Computed values

| Compound | Space group | System | Functional | Remark | Calculated band gap [eV] |
|---|---|---|---|---|---|
| Y2Zn6Ge3 | #189 | - | r²SCAN | - | 0.00 |
| Cu2HgGeS2Se2 | #42 | (110) surface, slab thickness = 5.6 Å | HSE | - | 1.97 |
| NbW2 | #11 | - | HSE | - | 0.00 |
| KIrTe2 | #12 | - | r²SCAN | - | 1.10 |
| AuCuSn2 | #148 | (11-20) surface, slab thickness = 7.3 Å | HSE | - | 0.00 |
| ordered W0.5Mo0.5Pt2 | - | (110)-cut slab, roughly 8 angstroms thick | HSE12s | - | 0.00 |
| SrMgLaIn | F-43m | (110) surface, 14.0 Å film | r²SCAN | - | 0.00 |
| Zr5VRu4 | P4/mmm | - | HSE | not the ground state; doubtful | 0.00 |
| BAl3N2As2 | #8 | - | vdW-DF-cx | - | 0.00 |
| ScPtAgIn | - | (110)-cut slab, roughly 12 angstroms thick | r²SCAN | - | 0.00 |
| CsRu2As2 | #139 | - | LAK | - | 0.00 |
| YBiO2Se | Cmcm | - | r²SCAN | - | 1.91 |
| AuAg4In | #156 | (11-20) surface, slab thickness = 4.4 Å | LDA | - | 0.00 |
| TaNb2C2 | #166 | - | r²SCAN | - | 0.00 |
| Y3NiGa3Si2 | P-62m | (10-10) surface, 5.9 Å film | HSEsol | - | 0.00 |
| CoAu5 | - | (101)-cut slab, ≈11-Å-thick layer, film plane {331} in the underlying cubic frame | HSE | - | 0.00 |